Computed values

Compound, Symmetry, System, Theory, Remark, Result
diamond cubic silicon, "Fd3̄m, No. 227", "pair made of a vacancy and C at a substitutional site (V_Si–C_Si), charge -2, C1 but nearly Cs symmetry, local vibrational mode: the highest of 2", r2SCAN, the ground state's spin is unsure, harmonic vibrational frequency 784 cm-1; harmonic frequency calculated in the 64-atom host supercell with one k-point 774 cm-1; harmonic vibrational wavenumber after ¹²C → ¹³C isotopic substitution of the defect's C 759 cm-1
alpha-quartz silica, "P3₂21, No. 154", "pair made of the O vacancy and F replacing O (V_O–F_O), charge 0, C1 symmetry, local vibrational mode: the only one, mainly a stretch of Si-F, in a phonon gap", HSE06 at r2SCAN's lattice, "its lab check passed, but had no case like this; may lie within the host's longitudinal optical band", harmonic vibrational frequency 925 cm-1
β-phase Si₃N₄ (0001) surface with areal densities of 6.0 NH₂/nm² and 6.0 NH/nm², -, "band of the symmetric N-H stretch of weakly hydrogen-bonded NH2 bonded to Si (3 modes per cell) at the reacting site before the step N-H* + HfCp(NMe2)3 → N-Hf(C5H5)(NMe2)2* + HNMe2, 1.5 nm² per periodic cell", r2SCAN+rVV10, such values missed their lab check in r2SCAN+rVV10, ω_harm (intensity-weighted mean) 3498 cm-1; harmonic wavenumber ν̃ of the deuterated analogue (D instead of H) 2528 cm-1
a-HfO₂ surface at a coverage of 6.7 OH/nm², -, "band of the O-H stretch of OH bonded to two Hf (the 2nd highest in wavenumber of 3 such; 2 modes per cell), 1.2 nm² per periodic cell", PBEsol, "such values missed their lab check in r2SCAN+rVV10; one small patch, and a learned potential made the glass", ω_harm (intensity-weighted mean) 3698 cm-1